Simulation summary

amorphous Si3N4 functionalized with NH2 (4.3/nm²) and NH (4.3/nm²), etch step (*N)2(*NH)Si(NH2) + HF(g) + NH3(g) → (*N)(*NH)SiF(NH2) + *NH + NH3(g) (HF breaking the Si-N back bond (to *N), with NH3 as the proton's relay), at the Si that starts bonded to N at 1.71, N at 1.71, N at 1.81 and N at 1.85 Å, whose 1.81 Å bond breaks, 1.16 nm² cell; HSE06-D3(BJ)//r2SCAN+rVV10 (remark: not checked against measurements; a better way to the gas may need less; its edge-sharing tetrahedra may be unusually reactive; one patch of a glass that a learned potential made; one site of one small amorphous model; the surface is metastable, as it has a lower form); desorption energy of the gas-phase product 0.57 eV